crystal & space group & method & volume [Å³ per atom] \\
\hline
Y₂Ga₃Si & Pmm2 & DFT (r2SCAN) & 20.2 \\
BaMg₆O(AsO₄)₄ & R3̄m & DFT (r2SCAN) & 11.9 \\
Mo₃NiB₃ & Cmcm & DFT (r2SCAN) & 10.2 \\
W₃Re & Fm3̄m & DFT (r2SCAN) & 15.6 \\